Computed values

| Crystal | Space group | Case | Functional | Remark | Result |
|---|---|---|---|---|---|
| orthorhombic In$_2$PAs | Pca2$_1$, orthorhombic | (100) face, t$_{film}$ = 10.9 Å | HSE06 | - | calculated band gap 1.09 eV |
| orthorhombic GaInAs$_2$ | Pmm2, orthorhombic | Cd on the In site (Cd$_{\mathrm{In}}$) (site 1 of 2), substituted fraction x = 1/6 | HSE06 | - | substitution energy 1.06 eV |
| tetragonal Be$_2$SeTe | P$\bar{4}$m2, tetragonal | - | LC-ωPBE | - | calculated widest gap near the Fermi level 6.891 eV; calculated gap between filled and empty levels 6.891 eV |
| cubic GaCu$_2$Ti | Fm$\bar{3}$m, cubic | (110) face, t$_{film}$ = 8.4 Å | MACE-MPA-0 (machine-learned potential) | - | surface energy 1.47 J/m2 |
| orthorhombic NbCuK$_2$Se$_4$ | Fddd, orthorhombic | - | HISS | - | calculated smallest direct gap 2.981 eV |
| scheelite WCaO$_4$ | - | Mn on the W site (Mn$_{\mathrm{W}}$), doped with 25% manganese | r2SCAN | - | calculated gap between filled and empty levels 0.466 eV |
| monoclinic HfTiS$_4$ | C2/m, monoclinic | - | HSE06+D3(BJ) | - | calculated band gap 1.13 eV |
| BaSrCl4 | R-3m | (11-20) surface, 10.0 Å film | HSE06 | - | ionization energy 7.14 eV |
| AlAs₃BIn | #6 | - | PBEsol+D3(BJ) | - | calculated band gap 0.00 eV |
| Pt$_2$MnSe$_6$ | - | As on the Se site (As$_{\mathrm{Se}}$) (next to 1 Mn and 2 Pt) in a sheet, substituted fraction x = 1/18 | r2SCAN | - | lattice constant a 3.675 Å; lattice constant b 18.67 Å; height between the outermost atoms 2.842 Å; mean distance from the doped site to its 3 nearest neighbours 2.507 Å; change in area per atom -1.169 % |
| tetragonal AlSb | P4$_2$/mnm, tetragonal | (101) face, t$_{film}$ = 11.3 Å | HSE06 | - | surface energy 0.56 J/m2 |
| YCuS2 | P3m1 | - | SevenNet-l3i5+D3(BJ) (machine-learned potential) | without LO-TO splitting | highest zone-center phonon frequency 361 cm-1 |